r2SCAN+rVV10 with HSE06 band edges predicts that B on Ge's site in Ga2GeTe in I-42d (in the growth that favours it most) has a defect formation energy at mid-gap of 0.71 eV.

DFT-r2SCAN predicts that a random alloy of Cr0.5Ta0.5B2 in P6/mmm has an alloy formation energy relative to the end members of -0.8 meV/atom, an interaction parameter Ω of -0.010 eV per shared site, a calculated density of 8.86 g/cm3 and a relative volume deviation from Vegard's law of 2.1 %.

r2SCAN+rVV10 with HSE06 band edges gives F on S's site in Ag2GeTeS2 in Imm2 (in the growth that favours it most) a defect formation energy at mid-gap of 1.05 eV.

r2SCAN with HSE06 band edges gives F on O's site in Sr4Cu2O7 in P21/c (site 4e at 0.31 0.73 0.19) (remark: further charges may be stable) an unpaired-spin count for q = +1 of 0.00 and an unpaired-spin count for q = 0 of 1.

DFT-HSE06 predicts that N migration by the interstitial mechanism in CaF2 in Fm-3m (fluorite-type, charge -1, unpaired electrons: 2) has a 3D migration energy barrier Em of 0.59 eV.

DFT-r2SCAN gives a (001) slab of strontium orthogermanate in P2₁/c (SrO termination above O, from the bulk band edges) an IP of 4.7 eV.

DFT-HSE06 gives Sn on Ta's site in B-Ta2O5 in C2/c an acceptor level (0/−1) above Ev of 0.93 eV and an acceptor level (0/−1) below Ec of 3.77 eV.

r2SCAN with HSE06 band edges predicts that Si_Sb in lithium orthoantimonate in P2/c has a donor level (+1/0) above Ev of 1.31 eV, a donor level (+1/0) below Ec of 3.84 eV, an acceptor level (0/−1) above Ev of 1.70 eV and an acceptor level (0/−1) below Ec of 3.45 eV.

DFT-r2SCAN gives a (010) slab of silicon dioxide in Ibam (O termination above Si) a Δz of surface O (positive away from the slab center) of -0.31 Å.

DFT-r2SCAN predicts that the (100) surface of AuSn2 in Pbca (ending in Sn over Sn and Au) has a work function Φ of 4.4 eV.

DFT-HSE06 predicts that O on P's site next to a vacancy of In in zinc-blende InP in F-43m (remark: O_P–v_In can rearrange into a lower defect; v_In can rearrange into a lower defect) has a complex binding energy (energy cost of separating the pair) for (O_P–V_In)× formed from O_P• + V_In′ of 1.49 eV, a complex binding energy (energy cost of separating the pair) for (O_P–V_In)′ formed from O_P• + V_In′′ of 1.78 eV and a complex binding energy (energy cost of separating the pair) for (O_P–V_In)′′ formed from O_P• + V_In′′′ of 2.05 eV.

r2SCAN with HSE06 band edges predicts that Cᵢ in hexagonal Al₄SiC₄ (remark: further charges may be stable) has an unpaired-spin count for q = +4 of 0.00, an unpaired-spin count for q = +1 of 1 and an unpaired-spin count for q = -2 of 0.00.

DFT-r2SCAN gives V_Sr× in SrTa₄O₁₁ in P6₃22 (Sr-rich) a Δμ_tot of 0.0 μ_B.

DFT-HSE06 predicts that a (0001) slab of Nd₂TeS₂ in P3̄m1 (S termination above Nd, from the bulk band edges) (remark: 4f levels left out) has an IP of 6.2 eV.

DFT-r2SCAN predicts that a (110) slab of Pt₂ZrIn in Fm3̄m (Pt₂ZrIn termination above Pt₂ZrIn) has a mean tensile surface stress (τ11 + τ22)/2 of 2.5 N/m.

r2SCAN with HSE06 band edges gives V_N in magnesium boron nitride in P6₃/mmc (site 2c at 1/3 2/3 0.25, in the growth that favours it most) (remark: further charges may be stable) a defect formation energy at mid-gap of 0.49 eV.